Formula, Space group, Method, Remark, Formation energy per atom [eV per atom]
InAl3N2As2, "P3m1, trigonal", PET-MAD-S 1.6 (machine-learned potential), -, -0.53
Sc2SbSe, R3m, DFT-r2SCAN, -, -1.37
Ba2SrBi2, "P-3m1, trigonal", DFT (LDA), -, -0.94
Na6H4IBr, "C2/m, monoclinic", optB88-vdW, -, -0.76
Sr2Hg4AlInSi2, "C2, monoclinic", DFT-PBEsol, -, -0.32
Ca3PI3, "Pmm2, orthorhombic", PET-MAD-S 1.6+D3(BJ) (machine-learned potential), -, -1.72
In3Ga3SSe5, "Cm, monoclinic", SevenNet-0+D3(BJ) (machine-learned potential), -, -0.55
PbGe5C2, "Pmm2, orthorhombic", DFT-HSE06, -, 0.58
BePbGe2P4, "I-4, tetragonal", DFT-PBEsol, -, 0.07
LiBaSH, P4/nmm, DFT-PBEsol, -, -1.19
La4TeSe3At4, "Cm, monoclinic", PET-MAD-S 1.6+D3(BJ) (machine-learned potential), -, -1.92
Ag2GeSiSe4, "Fmm2, orthorhombic", revTPSS, doubtful: it includes the strain energy of another functional's geometry, -0.17
In3Al3P2Sb4, "P3m1, trigonal", DFT (LDA), doubtful: it includes the strain energy of another functional's geometry, -0.14
Ba2IrAgC, P4/mmm, MACE-MPA-0 (machine-learned potential), -, -0.17
RhIn2, "I4/mcm, tetragonal", RPA@r²SCAN, doubtful: it includes the strain energy of another functional's geometry, -0.40
WRuCoNi, "Pmmm, orthorhombic", rev-vdW-DF2, doubtful: it includes the strain energy of another functional's geometry, -0.04